Calculated properties

Compound & Symmetry & Functional & Formation energy [eV per atom] \\
\hline
LuHTe & P-6m2, hexagonal & r2SCAN+rVV10 & -1.2 \\